Computed values

compound & space group & method & result \\
\hline
RuO2 & P21/c, #14 & r2SCAN meta-GGA & average atomic basin volume of ruthenium from Bader analysis 10.3 Å³; average atomic basin volume of oxygen from Bader analysis 10.1 Å³ \\
C12H11N3O4 & P21, #4 & r2SCAN+rVV10 & average atomic basin volume of carbon from Bader analysis 9.8 Å³; average atomic basin volume of hydrogen from Bader analysis 5.0 Å³; average atomic basin volume of oxygen from Bader analysis 16.6 Å³; average atomic basin volume of nitrogen from Bader analysis 12.5 Å³ \\